Computed values

[r2SCAN with spin–orbit coupling] Fe2 Mn1 (space group Cmcm): orbital magnetic moment of manganese with spins along the a axis = 0.004 μ_B, Mn orbital moment for magnetization along the c axis = 0.004 μ_B
[r2SCAN with spin–orbit coupling] LaMgCoGe2 (space group I-4m2): Co orbital moment for magnetization along the c axis = 0.098 μ_B, m_orb(Co) for M ∥ [110] = 0.092 μ_B
[r2SCAN with spin–orbit coupling] Fe1 La1 Sc3 (space group Pm-3m): Sc orbital moment for magnetization along the c axis = -0.002 μ_B, Fe orbital moment for magnetization along the c axis = 0.025 μ_B, orbital magnetic moment of scandium with spins along the a axis = -0.001 μ_B, orbital magnetic moment of iron with spins along the a axis = 0.021 μ_B
[r2SCAN with spin–orbit coupling] V3Fe2Al2 (space group R-3m): Fe orbital moment for magnetization along the c axis = 0.029 μ_B, orbital magnetic moment of iron with spins along the a axis = 0.038 μ_B
[r2SCAN with spin–orbit coupling] Pt9 Rh1 Sn2 (space group P4/mmm): Rh orbital moment for magnetization along the c axis = 0.055 μ_B, orbital magnetic moment of rhodium with spins along the a axis = 0.085 μ_B
[r2SCAN with spin–orbit coupling] Au1 Fe1 Pd2 (space group R3m): Fe orbital moment for magnetization along the c axis = 0.074 μ_B, orbital magnetic moment of iron with spins along the a axis = 0.057 μ_B
[r2SCAN with spin–orbit coupling] B1 Mn1 Zn1 (space group Cmcm): m_L(Mn) with the spin axis along [0.18 1 0] = 0.005 μ_B, Mn orbital moment for magnetization along the c axis = 0.003 μ_B
[r2SCAN with spin–orbit coupling] Au2 Cu1 V1 (space group P4/mmm): V orbital moment for magnetization along the c axis = 0.005 μ_B, orbital magnetic moment of vanadium with spins along the a axis = 0.014 μ_B
[r2SCAN with spin–orbit coupling] Fe1 Ir2 Pt1 (space group I-4m2): Fe orbital moment for magnetization along the c axis = 0.082 μ_B, Pt orbital moment for magnetization along the c axis = 0.036 μ_B, orbital magnetic moment of iron with spins along the a axis = 0.089 μ_B, orbital magnetic moment of platinum with spins along the a axis = 0.035 μ_B
[r2SCAN with spin–orbit coupling] F6 In1 Mn1 (space group P-1): m_L(Mn) with the spin axis along [0.60 1 −0.11] = -0.006 μ_B
[r2SCAN with spin–orbit coupling] TiNi2Pd3 (space group Cmmm): Ti orbital moment for magnetization along the c axis = -0.007 μ_B, Ni orbital moment for magnetization along the c axis = 0.038 μ_B, orbital magnetic moment of nickel with spins along the a axis = 0.054 μ_B
[r2SCAN with spin–orbit coupling] Mn2WGe (space group Pmmm): orbital magnetic moment of manganese with spins along the a axis = 0.050 μ_B
[r2SCAN with spin–orbit coupling] Al2 C1 Fe2 Y1 (space group P4/mmm): m_orb(Fe) for M ∥ [110] = 0.044 μ_B
[r2SCAN with spin–orbit coupling] CrTa3S6 (space group P6322): Cr orbital moment for magnetization along the c axis = 0.004 μ_B, orbital magnetic moment of chromium with spins along the a axis = 0.014 μ_B
[r2SCAN with spin–orbit coupling] Ba1 Cl1 Mn1 O2 (space group Cmcm): orbital magnetic moment of manganese with spins along the a axis = -0.001 μ_B
[r2SCAN with spin–orbit coupling] Cr2 Ge2 La2 N1 (space group C2/m): m_L(Cr) with the spin axis along [−0.30 0 1] = -0.024 μ_B